Computed values

interstitial O near the interface of amorphous SiO2 on amorphous InGaZnO4 (1.1 Å into the amorphous InGaZnO4 from interface 2, bonded to 3 In at charge +2, bonded to 1 Ga + 2 Zn at charge -2) was studied in r2SCAN meta-GGA (remark: one site in one model; shallow levels aren't counted; the defect moves or rebonds away from this site), where its stable charge state q at EF = EV (amorphous InGaZnO4) equals 1 e and its q at EF = E_CBM of amorphous InGaZnO4 equals -2 e.
gaseous CdMe2 (name: dimethylcadmium) was studied in B2GP-PLYP-D3(BJ)//ωB97X-D3(BJ), where its vertical IP equals 8.95 eV.
Within ωB97M-V//ωB97X-D3(BJ), the gas-phase dissociative electron attachment e⁻ + Ir(C5Me5)(C2H4)2 → Ir(C5Me5)(C2H4)⁻ + C2H4 (remark: not checked against measurements) is found to have a thermochemical threshold at 0 K of 1.44 eV.
Within HSE06 hybrid DFT, Si-doped polar orthorhombic (Pca2_1) ZrO2 with Si on 6.25% of cation sites, the dopants filling adjacent cation planes normal to the polar phase's c axis in turn (unstressed Zr30Si2O64 supercell, single-domain, long axis labelled 1, positive 3 along the polarization relative to the fluorite parent phase) (remark: not checked against measurements) is found to have an e33 of -1.47 C m⁻², an e31 of -2.14 C m⁻², an e32 of -1.95 C m⁻², an e15 of -0.39 C m⁻² and an e24 of 0.58 C m⁻².
CH4 adsorbed on W(110), with half a layer of O in threefold hollows (2×1) (coverage 0.88 per nm², intact) was studied in r²SCAN+rVV10 (remark: not checked against measurements), where its E_ads (negative for stable adsorption) equals -0.20 eV.
the nonpolar orthorhombic Pbcn polymorph of HfO2 in which La occupies 3.12% and Al occupies 3.12% of the metal sites while vacancies on 1.56% of the O sites maintain electroneutrality (zero stress, one Hf30LaAlO63 special quasirandom structure (SQS)) was studied in r²SCAN+rVV10 (remark: not checked against measurements), where its energy difference from the polar Pca2_1 phase, E − E(Pca2_1) equals 66.7 meV per formula unit.
Within r²SCAN ΔSCF, N_C-F_C in 4H-carborundum (4H polytype, charge 0, on the C site with 4 Si at 1.89 Å and the C site with 4 Si at 1.88 to 1.90 Å, atom: Si with 1 F at 1.64 Å, 2 C at 1.83 Å and 3 Si at 2.40 to 2.65 Å, 1.6 Å from the defect) (remark: such values missed their lab check; the frozen core may make Si's shifts 10 to 20% too large) is found to have a silicon 2p core-electron binding energy minus its value at the same site in the defect-free lattice of 0.23 eV, a Si 2p core-level binding energy shift relative to the average over Si sites in the perfect crystal of 0.25 eV, an initial-state Si 2p binding-energy shift with respect to the corresponding site in the pristine crystal of 0.36 eV and a core-hole screening component of the silicon 2p XPS chemical shift vs. the same crystallographic site in the defect-free crystal of -0.13 eV.
Within DFT-LDA, charge-compensated La-doped tetragonal ZrO2 (P42/nmc) with La on 6.25% of cation sites and vacancies on 1.56% of O sites (on a (111) polar-phase template at +2% epitaxial strain, in its own energetically favored orientation, one Zr30La2O63 quasirandom configuration) (remark: not checked against measurements; the tetragonal cell is distorted, and is tetragonal only on average) is found to have a pseudocubic short-axis length of 5.095 Å, a middle pseudocubic lattice parameter of 5.116 Å and a longest pseudocubic lattice parameter of 5.190 Å.
gaseous MoCl3(NCMe) (name: (acetonitrile)trichloromolybdenum) was studied in PBE0-D3(BJ)//ωB97X-D3(BJ), where its ΔE_elec (doublet − quartet) equals 0.27 eV.
Within ωB97M(2)//PBE0-D3(BJ), the gas-phase reaction GaHBr2 → GaBr2 + H (remark: not checked against measurements) is found to have a bond dissociation enthalpy at 298 K of 318.0 kJ mol⁻¹.
an O vacancy with added H near the interface of Al2O3 on GaN(0001) (0.8 Å into amorphous Al2O3 from interface 1 (Ga face, (0001), of GaN)) was studied in r2SCAN meta-GGA (remark: one site in one model; not checked against measurements), where its binding energy (positive if bound) relative to interstitial H 5.1 Å into the amorphous Al2O3 (Fermi level at the CBM of GaN) equals 0.51 eV.
One H2O molecule in amorphous phase of TiO2 (bottleneck of one cell, d(center–nearest atom) = 2.04 Å in the unperturbed host, guest–host d_min = 1.59 Å for H···O) was studied in transition-state theory on r²SCAN+rVV10 (remark: not checked against measurements; a learned potential made the glass; may hold only below about 10^1 Pa; for the intact gas, which may also react with the glass; the gas only turns or shifts at the saddle; a lower path may be missing; uncertain by an order of magnitude or more; a real film may be far more permeable), where its base-10 logarithm of the gas permeability of that cell in mol/(m·s·Pa) at 25 °C in the dilute limit equals -41.2.
Within ωB97X-D3(BJ), the gas-phase protolysis Al(CH3CH(CH3)O)(CH3)2 + HI → Al(CH3)2I + CH3CH(CH3)OH is found to have a reaction entropy change ΔS at 298 K and a pressure of 1 bar of 18.8 J/(mol K) and a ZPE contribution to the enthalpy of reaction of 13.3 kJ mol⁻¹.
Within LAK on r²SCAN geometries, an O atom (bonded to 1 In and 3 Ga; 3.70 Å from the defect) at interstitial H (charge -1; as H on metal; nearest metals Ga at 1.7 Å, Zn at 1.8 Å, Ga at 2.5 Å, In at 2.9 Å and In at 3.2 Å) in amorphous InGaZnO4 cooled from the melt at 3 K/ps (remark: such values missed their lab check; a learned potential made the glass; usually not the lowest form at this charge) is found to have a ¹⁷O C_Q of 2.35 MHz.
Within r²SCAN+rVV10, the reaction As (second layer) + Si (top layer) → As (top layer) + Si (second layer) (direct exchange between the top two layers; the two bonded atoms swap places directly, with no adatom or vacancy to help) on clean Si(001)-(2×1) surface, εxx = εyy = +3.0% (2.51 nm² supercell) (remark: not checked against measurements; a bare dimer is flat rather than buckled in some state; a structure isn't fully relaxed; its electronic state is in doubt; on this stretched face a flat dimer may be lower) is found to have a reaction energy (ΔE_rxn) of -0.90 eV.
Within HSE06 hybrid DFT, an interstitial N2 molecule in amorphous Ga-Zn oxide (Ga:Zn = 2:1) (at a site beside a void where it rests at charge 0 as an N2 molecule, with N bonded to no metal, and N bonded to Zn at 2.50 Å, Fermi level at the conduction band minimum, against N2 gas) (remark: a learned potential made the glass; not checked against measurements; without dispersion; one site in one model) is found to have a formation energy in charge state 0 of 1.08 eV.